Simulation summary

| Crystal | Symmetry | Functional | ΔE_f [eV/atom] |
|---|---|---|---|
| MgZn2Sn3O6 | Fmm2 | PBEsol | -1.5 |